Simulation summary

When Rb2Bi2O5 (space group Pbam) is calculated with r²SCAN, from the optical spectrum, the conduction-electron plasma energy is 3.28 eV.
When Sc₄S₅ (space group I4/m) is calculated with r²SCAN, from the optical spectrum, the conduction-electron plasma energy is 3.85 eV.
We ran r²SCAN, from the optical spectrum on Pt3CdIn5 (space group P3m1) and found that its conduction-electron plasma energy is 7.06 eV.
When K₄B₃N₃ (space group P321) is calculated with r²SCAN, from the optical spectrum, the conduction-electron plasma energy is 3.35 eV.
When TlWO₃ (space group Pm3̄m) is calculated with r²SCAN, from the optical spectrum, the conduction-electron plasma energy is 5.11 eV.
When BaMg₄P (space group Cmmm) is calculated with r²SCAN, from the optical spectrum, the conduction-electron plasma energy is 4.03 eV.
When SrMg₂Ir₂ (space group I4/mmm) (wavelength: 633, thickness: 10) is calculated with r²SCAN, from the optical spectrum, the conduction-electron plasma energy is 1.58 eV.
We ran r²SCAN, from the optical spectrum on LiMgIn₅ (space group P4/mmm) and found that its conduction-electron plasma energy is 7.58 eV.
When Li₂CuSn₂ (space group P3̄m1) is calculated with r²SCAN, from the optical spectrum, the conduction-electron plasma energy is 5.48 eV.
When KSc2Cu3P4 (space group P3m1) is calculated with r²SCAN+rVV10, from the optical spectrum, the conduction-electron plasma energy is 3.27 eV.
We ran r²SCAN, from the optical spectrum on PtBeSi (space group F4̄3m) and found that its conduction-electron plasma energy is 8.64 eV.
When LuIrC (space group P42/mmc) is calculated with r²SCAN+rVV10, from the optical spectrum, the conduction-electron plasma energy is 5.29 eV.
We ran PBEsol, from the optical spectrum on LiTiPd₂ (space group Fm3̄m) (wavelength: 633, thickness: 10) and found that its conduction-electron plasma energy is 5.39 eV.
We ran r²SCAN+rVV10, from the optical spectrum on Na₈Ni₃Ga₄ (space group P4/nmm) and found that its conduction-electron plasma energy is 5.03 eV.
When VReCo₂B₂ (space group Pmn2₁) is calculated with r²SCAN, from the optical spectrum, the conduction-electron plasma energy is 1.82 eV.
When ScRh₅P (space group P4/mmm) is calculated with r²SCAN, from the optical spectrum, the conduction-electron plasma energy is 4.59 eV.